Calculated properties

compound, space group, case, method, remark, result
cubic indium arsenide, "F-43m, No. 216", under [100] uniaxial compressive stress, PBEsol, -, σ_true (compression positive) at compressive strain ε = 12% 3.88 GPa; σ_true (compression positive) at compressive strain ε = 14% 4.23 GPa; σ_true (compression positive) at compressive strain ε = 16% 4.46 GPa; σ_true (compression positive) at compressive strain ε = 18% 4.59 GPa; σ_true (compression positive) at compressive strain ε = 20% 4.63 GPa; σ_true (compression positive) at compressive strain ε = 22% 4.54 GPa
cubic zirconium nitride, "Fm-3m, No. 225", under [110] uniaxial compressive stress, r2SCAN, past the first instability in r2SCAN, σ_true (compression positive) at compressive strain ε = 22% 121.0 GPa; σ_true (compression positive) at compressive strain ε = 24% 134.2 GPa; σ_true (compression positive) at compressive strain ε = 26% 144.0 GPa; σ_true (compression positive) at compressive strain ε = 28% 150.5 GPa; σ_true (compression positive) at compressive strain ε = 28.5% 149.0 GPa; σ_true (compression positive) at compressive strain ε = 29% 151.1 GPa
cubic ruthenium, "Fm-3m, No. 225", under [110] uniaxial compressive stress, RPBE, past the first instability in r2SCAN, σ_true (compression positive) at compressive strain ε = 8% 51.3 GPa; σ_true (compression positive) at compressive strain ε = 10% 68.2 GPa; σ_true (compression positive) at compressive strain ε = 12% 86.0 GPa; σ_true (compression positive) at compressive strain ε = 14% 103.4 GPa; σ_true (compression positive) at compressive strain ε = 15% 105.6 GPa
hexagonal tungsten carbide, "P-6m2, No. 187", "structure type WC, compressive load ∥ [2-1-10], other σij = 0", PBEsol, -, σ_true (compression positive) at compressive strain ε = 12% 118.4 GPa; σ_true (compression positive) at compressive strain ε = 14% 147.1 GPa; σ_true (compression positive) at compressive strain ε = 16% 178.3 GPa; σ_true (compression positive) at compressive strain ε = 18% 202.5 GPa; σ_true (compression positive) at compressive strain ε = 20% 214.7 GPa
cubic aluminum arsenide, "F-43m, No. 216", under [100] uniaxial compressive stress, RPBE, -, σ_true (compression positive) at compressive strain ε = 24% 8.23 GPa; σ_true (compression positive) at compressive strain ε = 26% 8.13 GPa; σ_true (compression positive) at compressive strain ε = 28% 8.01 GPa